{"compound": "one Br atom on suspended monolayer hexagonal BN with a single B vacancy, its 3 rim atoms substituted with O", "method": "transition-state theory on r²SCAN+rVV10", "remark": "not checked against measurements; bonds of the sheet break open; the atom probably desorbs more easily than it passes; rough, by a factor of ten or more; no tunnelling", "log10 of the rate of crossing the barrier through the sheet in s⁻¹ (from where it lands, 25 °C)": -71.6, "log10 of the prefactor for crossing the barrier through the sheet in s⁻¹ (from where it lands, 25 °C)": 10.9, "log10 of the rate of crossing the barrier through the sheet in s⁻¹ (from where it lands, 400 °C)": -25.6, "log10 of the prefactor for crossing the barrier through the sheet in s⁻¹ (from where it lands, 400 °C)": 10.9}
{"compound": "one Se atom on a free-standing trigonal-prismatic (1H) MoS2 monolayer with one upper-plane S atom exchanged for O", "method": "transition-state theory on RPBE-D3(0) on r²SCAN+rVV10 geometries", "remark": "not checked against measurements; bonds of the sheet break open; new bonds form within the sheet; the atom probably desorbs more easily than it passes; rough, by a factor of ten or more; no tunnelling", "log10 of the rate of crossing the barrier through the sheet in s⁻¹ (from where it lands from above, 25 °C)": -113.8, "log10 of the rate of crossing the barrier through the sheet in s⁻¹ (from where it lands from above, 400 °C)": -43.8}